According to HSE06, ZrRhAs(10-10) (space group No. 189) (17.2 Å thin film) (remark: doubtful: the cell's symmetry or starting geometry may have kept it from a lower structure) has a vacuum work function of 3.50 eV.

According to PBEsol, ScHfRhZn(110) (space group No. 99) (4.6 Å thin film) has a vacuum work function of 3.85 eV.

According to r2SCAN+SOC, ScPtAgIn(110) (space group No. 216) (9.3 Å thin film) has a vacuum work function of 4.19 eV.

At the LDA level, the (010) surface of Pb6S2SeTe3 (space group C2/m) (6.6 Å film) (remark: doubtful) shows a vacuum work function of 4.59 eV.

At the PBEsol level, mu-phase Ta6Ni7(10-11) (8.2 Å thin film) shows a vacuum work function of 4.39 eV.

According to HSE06, MnCo2Ga3(110) (space group No. 123) (7.8 Å thin film) (remark: doubtful) has a vacuum work function of 4.34 eV.

At the PBEsol level, the (100) surface of WMo (space group P4/nmm) (8.9 Å film) shows a vacuum work function of 4.81 eV.

According to WC, Se_I (next to 1 Bi, 4 I, 4 O and 4 Y) in a sheet of YBiO2I2 (1/8 substitution) has a vacuum work function of 6.04 eV.

At the MS-PBEl level, YbPb(101) (space group No. 123) (11.0 Å thin film) shows a vacuum work function of 3.62 eV.

According to PBEsol, Hf2AgCu(110) (space group No. 99) (9.4 Å thin film) has a vacuum work function of 4.30 eV.

According to r2SCAN, TaCoNiSi3(11-20) (space group No. 160) (9.6 Å thin film) has a vacuum work function of 4.58 eV.

At the PBEsol level, I_Te (6-fold site) in a sheet of Bi3Te4 (6.25% I doping) shows a vacuum work function of 4.37 eV.

According to r2SCAN, a (100) film of LaCoNiP2 (about 8 Å thick) (remark: doubtful) has a vacuum work function of 3.81 eV.

According to PBEsol, a (100) surface slab of CaIrSn (film thickness ~11 Å, plane indexed on the ordered lattice) has a vacuum work function of 3.46 eV.

At the WC level, Ca4ZnAl(110) (space group No. 123) (13.0 Å thin film) shows a vacuum work function of 3.02 eV.

At the HSE06 level, a (001) film of Hf2Zn3 (about 8 Å thick) shows a vacuum work function of 4.38 eV.

At the HSE03 level, the (001) surface of Pt2Cu5 (space group C2/c) (17.0 Å film) shows a vacuum work function of 4.61 eV.

According to r2SCAN, Sc6Al2O(111) (space group No. 225) (15.2 Å thin film) has a vacuum work function of 3.88 eV.

According to rSCAN, the (101) surface of Ir2Rh (space group I4/mmm) (10.5 Å film) has a vacuum work function of 5.09 eV.

At the r2SCAN+SOC level, PtBi2(100) (space group No. 58) (11.2 Å thin film) shows a vacuum work function of 4.29 eV.

According to rev-vdW-DF2, the (001) surface of Mg4ScSe5 (space group I4/mmm) (13.7 Å film) has a vacuum work function of 3.51 eV.

At the PBEsol level, Ti2Ga(001) (space group No. 63) (6.8 Å thin film) shows a vacuum work function of 4.38 eV.

According to LDA, the (010) surface of Rb4Hg2O (space group C2/m) (6.3 Å film) has a vacuum work function of 2.41 eV.

At the HSE06 level, Zr2IrP(010) (space group No. 11) (5.7 Å thin film) shows a vacuum work function of 3.57 eV.